Q: What does LDA on r²SCAN+rVV10 geometries give for a vacuum-separated ZrO2 (001) slab containing 6 cation planes and constructed from the non-centrosymmetric orthorhombic structure (space group Pca2_1) (polar direction c, 1×2 lateral cell, positive face capped with 2 OH⁻ and negative face with 2 H⁺, 1 Be atoms on the Zr sublattice and 1 vacant O site per 53 Å² cell, dopants confined to the outermost cation layer of the negative-polarity face) (remark: not checked against measurements)?
A: The solution energy (taking up wurtzite BeO and giving off monoclinic ZrO2) is 0.286 eV per Be.

Task: estimate the one-shot HSE06 on r²SCAN+rVV10 orbitals and geometries result for a free-standing (100) film of 7 cation layers cut from rock salt (Fm-3m) MgO (3×3 cell, bare, doped with 1 Be for Mg per 79 Å² cell, dopants in the middle layers) (remark: not checked against measurements).
Answer: solution energy (taking up wurtzite BeO and giving off rock-salt MgO) 1.754 eV per Be